Computed values

the reaction MoF5* → MoF4* + F* on Si-terminated tetragonal MoSi2(112) precovered with 19.4 Mo per nm² (1.24 nm² cell) was studied in RPBE//rev-vdW-DF2 (remark: the surface itself rearranges; an adsorbed state may be short-lived; it may split as it lands; the barrier may be far too high, as the top wasn't joined to the reactant; no saddle, as the path falls straight to the products; further bonds break past the saddle), where its energy of the highest point on the proposed path relative to the adsorbed reactant equals 0.70 eV.

the reaction Ti(N(CH3)2)2Cl2* → Ti(N(CH3)2)2Cl* + Cl* on Si-terminated C49-TiSi2(021) (axes a < c < b) was studied in rev-vdW-DF2 (remark: this method missed its lab check; no saddle, as the path falls straight to the products), where its energy of the highest point on the proposed path relative to the adsorbed reactant equals 0.13 eV and its apparent barrier along the proposed path, referenced to the gas-phase reactant equals -1.56 eV.

H<sub>2</sub>* splitting into 2 H* on Ru(10-15) precovered with 1.8 dmbd per nm² (1.69 nm² cell, dmbd: 2,3-dimethylbutadiene) was studied in optB88-vdW//rev-vdW-DF2 (remark: the same calculation in rev-vdW-DF2 missed its lab check on clean surfaces' barriers; an adsorbed state may be short-lived; it may split as it lands; no saddle was found on the path), where its energy of the highest point on the proposed path relative to the adsorbed reactant equals 0.00 eV.

the reaction Al(CH3CH(CH2)CH3)3I* → Al(CH3CH(CH2)CH3)3* + I* on Al/Cu-terminated θ-CuAl2(101) was studied in RPBE//rev-vdW-DF2 (remark: no saddle was found on the path; the top lies below the separated reactants or products), where its energy of the highest point on the proposed path relative to the adsorbed reactant equals -0.05 eV.

scission of surface-bound Al(CH<sub>3</sub>)F into surface-bound AlF and CH<sub>3</sub> on the Al/Ru termination of RuAl(110) was studied in rev-vdW-DF2 (remark: this method missed its lab check; no saddle, as the path falls straight to the products), where its energy of the highest point on the proposed path relative to the adsorbed reactant equals 0.00 eV.

Within r2SCAN+rVV10//rev-vdW-DF2, the reaction Al(EtCp)(CH3)2* → Al(CH3)2* + (EtCp)* on Al/Ni-terminated NiAl(110) (remark: the same calculation in rev-vdW-DF2 missed its lab check; an adsorbate's ring lies on the surface, and has nearly left its metal; no saddle was found on the path) is found to have an energy of the highest point on the proposed path relative to the adsorbed reactant of 0.00 eV.

Within r2SCAN+rVV10//rev-vdW-DF2, the reaction Al(CH3)2Cl* → Al(CH3)2* + Cl* on Al-terminated γ-TiAl(110) precovered with 3.7 CH3CH(CH3)O per nm² (A = 1.37 nm²) (remark: the same calculation in rev-vdW-DF2 missed its lab check on clean surfaces' barriers; an adsorbed state may be short-lived; the layer rearranges into a higher form than its reference, and a lower one may exist; the search may have missed a lower arrangement of the layer; no saddle, as the path falls straight to the products; the slab's lower magnetic state isn't used) is found to have an energy of the highest point on the proposed path relative to the adsorbed reactant of 0.04 eV.

the reaction Sc(Me-amd)Cp2* → Sc(Me-amd)(Cp)* + (Cp)* on Al/Sc-terminated Al3Sc(111) precovered with 6.9 H per nm² (2.03 nm² cell, Me-amd: N,N'-dimethylacetamidinate) was studied in optB88-vdW//rev-vdW-DF2 (remark: the same calculation in rev-vdW-DF2 missed its lab check on clean surfaces' barriers; the search may have missed a lower arrangement of the layer; the barrier may be far too high, as the top wasn't joined to the reactant; no saddle, as the path falls straight to the products), where its energy of the highest point on the proposed path relative to the adsorbed reactant equals 0.68 eV.

Within rev-vdW-DF2, SiClOCH(CH<sub>3</sub>)<sub>2</sub>* → SiOCH(CH<sub>3</sub>)<sub>2</sub>* + Cl* on Si/Ti-terminated Ti<sub>5</sub>Si<sub>3</sub>(0001) (remark: this method missed its lab check; the program warned about an electronic state; the barrier may be far too high, as the top wasn't joined to the reactant; no saddle, as the path falls straight to the products) is found to have an energy of the highest point on the proposed path relative to the adsorbed reactant of 0.91 eV.

Within r2SCAN+rVV10//rev-vdW-DF2, the reaction Ir(C2H4)2(Cp)* → Ir(cyclo[CCHCHCHCH])(C2H4)2* + H* on Ir(111) precovered with 5.0 O per nm² (A = 1.61 nm²) (remark: the same calculation in rev-vdW-DF2 missed its lab check on clean surfaces' barriers; the barrier may be too low, as DFT didn't follow the whole path; no saddle, as the path falls straight to the products) is found to have an energy of the highest point on the proposed path relative to the adsorbed reactant of 0.08 eV.

Within optB88-vdW//rev-vdW-DF2, SiH<sub>2</sub>I<sub>2</sub>* → SiH<sub>2</sub>I* + I* on Si-terminated CoSi<sub>2</sub>(111) with 4.0 Cp nm⁻² preadsorbed (A = 1.49 nm²) (remark: the same calculation in rev-vdW-DF2 missed its lab check on clean surfaces' barriers; the layer has a lower arrangement that the search missed; a lower path may have been missed; no saddle, and the path may rise further) is found to have an energy of the highest point on the proposed path relative to the adsorbed reactant of 1.42 eV and an apparent barrier along the proposed path, referenced to the gas-phase reactant of 0.70 eV.

Al(CH<sub>3</sub>CH(CH<sub>2</sub>)CH<sub>3</sub>)3Cl → Al(CH<sub>3</sub>CH(CH<sub>2</sub>)CH<sub>3</sub>)3 + Cl (all species adsorbed, Ni<sub>2</sub>Al<sub>3</sub>(10-11), Al termination) was studied in rev-vdW-DF2 (remark: this method missed its lab check; no saddle was found on the path), where its energy of the highest point on the proposed path relative to the adsorbed reactant equals 0.40 eV.